DFT results

r2SCAN+rVV10 predicts that a gain peak (mostly the Si-H stretch of SiH bonded to three Si) in the infrared difference spectrum (after less before, reacting groups only, field normal to the surface, 20 cm-1 line width) of the step Cl* + H* → HCl(g) (at two top atoms that face each other across a trough (Ge-Cl and Ge-H)) on otherwise H-terminated Si(110) (cell area 1.3 nm²) (remark: not checked against measurements; the product may have lower forms) has a per-cell gain in infrared absorption intensity, given as that of one equally tall line of 9.2 km/mol.